{"compound": "rhombohedral CdAl₂SO₃", "space_group": "#166", "system": "In_Cd center, 1 of 4 replaced", "method": "PET-OMat-S (machine-learned potential)", "substitution energy [eV]": 0.2}
{"compound": "rhombohedral KCu₄As₂", "space_group": "#166", "system": "Sn_As center, 1 of 8 replaced", "method": "LDA", "remark": "doubtful: it includes the strain energy of another functional's geometry", "substitution energy [eV]": 0.7}
{"compound": "monoclinic Pb₃Sn₂S₅", "space_group": "#12", "system": "Se_S center (site 1 of 3), 1 of 15 replaced", "method": "LDA", "remark": "doubtful: it includes the strain energy of another functional's geometry", "substitution energy [eV]": 0.2}
{"compound": "monoclinic Sn₂Si₃Ge₅", "space_group": "#8", "system": "Sb_Sn center (site 2 of 2), 1 of 6 replaced", "method": "GGA-PBE", "substitution energy [eV]": 0.5}
{"compound": "brookite (titanium(IV) oxide)", "system": "Sb_Ti center, 1 of 16 replaced", "method": "r²SCAN", "remark": "doubtful: it includes the strain energy of another functional's geometry", "substitution energy [eV]": 6.5}
{"compound": "tetragonal SrNbRu₂Si₂", "space_group": "#99", "system": "Zr_Nb center, 1 of 4 replaced", "method": "SevenNet-l3i5 (machine-learned potential)", "substitution energy [eV]": -0.7}
{"compound": "tetragonal CuZr₂", "system": "Au_Cu center, 1 of 9 replaced", "method": "LDA", "remark": "doubtful: it includes the strain energy of another functional's geometry", "substitution energy [eV]": -0.8}
{"compound": "orthorhombic CaZnF₄", "space_group": "#65", "system": "Ag_Ca center, 1 of 4 replaced", "method": "GGA-PBEsol", "substitution energy [eV]": 8.7}
{"compound": "Cd2InVAs4", "space_group": "I-4", "system": "Au substituting for Cd (site 2 of 2), 1 in 8", "method": "PET-OMat-S (machine-learned potential)", "substitution energy [eV]": 0.7}
{"compound": "beta-Si3N4", "space_group": "P63/m", "system": "C substituting for N (site 1 of 2), 1 in 24", "method": "PBE+D4", "remark": "doubtful: it includes the strain energy of another functional's geometry", "substitution energy [eV]": 3.6}
{"compound": "Co2NiSi6", "space_group": "P-3m1", "system": "Zn substituting for Si (next to 4 Co), 1 in 24", "method": "GGA-PBE", "remark": "doubtful", "substitution energy [eV]": 1.1}
{"compound": "In2Ga2AlAs5", "space_group": "Cm", "system": "Zn substituting for In (site 1 of 2), 1 in 6", "method": "PBE+D3(BJ)", "remark": "doubtful: it includes the strain energy of another functional's geometry", "substitution energy [eV]": 0.3}
{"compound": "Ti2Ga", "space_group": "P63/mmc", "system": "Ge substituting for Ga, 1 in 12", "method": "PET-OMat-S (machine-learned potential)", "substitution energy [eV]": -0.5}
{"compound": "tetragonal Sr₂H₂ClBr", "space_group": "#99", "system": "Se_Cl center, 1 of 4 replaced", "method": "RPBE", "remark": "doubtful: it includes the strain energy of another functional's geometry", "substitution energy [eV]": 2.7}
{"compound": "tetragonal LaRhGe₃", "space_group": "#107", "system": "Sn_Ge center (4-fold site), 1 of 15 replaced", "method": "PET-MAD-S 1.6 (machine-learned potential)", "substitution energy [eV]": 0.2}
{"compound": "rhombohedral NaScO₂", "space_group": "#166", "system": "Cd_Na center, (0001)-oriented, in-plane biaxial strain of +4.5%, 1 of 7 sites doped", "method": "SevenNet-l3i5 (machine-learned potential)", "substitution energy [eV]": 3.0}
{"compound": "tetragonal TaRu₂Al", "space_group": "#123", "system": "Pt_Ru center, 1 of 16 replaced", "method": "LDA", "remark": "doubtful: it includes the strain energy of another functional's geometry", "substitution energy [eV]": 0.3}
{"compound": "Mg2YB6", "space_group": "P2/m", "system": "Hf substituting for Y, 1 in 4", "method": "PET-OMat-S (machine-learned potential)", "substitution energy [eV]": -1.2}
{"compound": "orthorhombic W₃MoSe₆Te₂", "space_group": "#25", "system": "Sb_Te center, 1 of 4 replaced", "method": "MACE-MPA-0+D3(BJ) (machine-learned potential)", "substitution energy [eV]": 0.7}
{"compound": "triclinic Al₅PAs₂Sb₂", "space_group": "#1", "system": "Ge_As center (site 1 of 2), 1 of 6 replaced", "method": "GGA-PBE", "remark": "doubtful", "substitution energy [eV]": 1.5}
{"compound": "phase III nitrate of potash", "system": "Na_K center, 1 of 7 replaced", "method": "GGA-PBEsol", "remark": "doubtful: it includes the strain energy of another functional's geometry", "substitution energy [eV]": 0.5}
{"compound": "tetragonal lanthanum carbide", "system": "Y_La center, 1 of 8 replaced", "method": "GGA-PBEsol", "substitution energy [eV]": 0.0}
{"compound": "monoclinic Li₆LaYBi₄", "space_group": "#10", "system": "Ge_Bi center (next to 2 La, 7 Li and 1 Y), 1 of 8 replaced", "method": "rSCAN", "remark": "doubtful: it includes the strain energy of another functional's geometry", "substitution energy [eV]": 0.9}
{"compound": "trigonal TaWS₂Se₂", "space_group": "#156", "system": "As_S center (next to 3 Ta), 1 of 8 replaced", "method": "LDA", "remark": "doubtful: it includes the strain energy of another functional's geometry", "substitution energy [eV]": 2.4}
{"compound": "cubic HfSiO₄ (hafnium(IV) silicate)", "space_group": "#216", "system": "Ga_Si center, 1 of 4 replaced", "method": "GGA-PBEsol", "remark": "doubtful: it includes the strain energy of another functional's geometry", "substitution energy [eV]": 6.2}
{"compound": "Sc2TaNbO8", "space_group": "P2", "system": "Cd substituting for Sc (site 1 of 2), 1 in 4", "method": "SevenNet-0+D3(BJ) (machine-learned potential)", "substitution energy [eV]": 7.8}
{"compound": "InAl2N3", "space_group": "P3m1", "system": "Cd substituting for Al (site 2 of 4), 1 in 12", "method": "PET-OMat-S+D3(BJ) (machine-learned potential)", "substitution energy [eV]": 4.8}
{"compound": "rhombohedral MgCdSnSiO₆", "space_group": "#146", "system": "Cu_Mg center, 1 of 4 replaced", "method": "GGA-PBEsol", "substitution energy [eV]": 5.4}
{"compound": "C15 HfV₂", "system": "Mn_Hf center, 1 of 8 replaced", "method": "LDA", "remark": "doubtful: it includes the strain energy of another functional's geometry", "substitution energy [eV]": 0.5}
{"compound": "wurtzite boron nitride", "system": "Ge_B center, 1 of 18 replaced", "method": "LDA", "remark": "doubtful: it includes the strain energy of another functional's geometry", "substitution energy [eV]": 8.9}
{"compound": "monoclinic HfPtS₂Se₂", "space_group": "#6", "system": "P_Se center (next to 2 Hf and 1 Pt), 1 of 8 replaced", "method": "LAK", "remark": "doubtful: it includes the strain energy of another functional's geometry", "substitution energy [eV]": 2.0}
{"compound": "rhombohedral Al₂PAs", "space_group": "#160", "system": "S_As center, +1.2% biaxial strain in the (0001) plane (cubic {111}), 1 in 7 substituted", "method": "GGA-PBE", "substitution energy [eV]": 0.1}